Calculated properties

Task: estimate the RPBE on rescaled PBEsol geometries result for the tin impurity atom on the (110) facet of tungsten [Im-3m, no. 229] (unreconstructed, with the step along [1-11], on the vicinal (5 4 -1) surface with terraces 11.6 Å wide, one Sn per 8.2 Å of step) (remark: the same calculation in r2SCAN+rVV10 missed its lab check).
Answer: binding energy to the step (from its best terrace site to its best step site, positive if it gathers at steps) 0.46 eV, change in the step energy per length (on moving the Sn from the terrace to the step) -55 meV/Å, log10 of the ratio of its best step site's occupancy to its best terrace site's (dilute Boltzmann estimate at 25 °C) 7.8, log10 of the ratio of its best step site's occupancy to its best terrace site's (dilute Boltzmann estimate at 200 °C) 4.9 and log10 of the ratio of its best step site's occupancy to its best terrace site's (dilute Boltzmann estimate at 400 °C) 3.4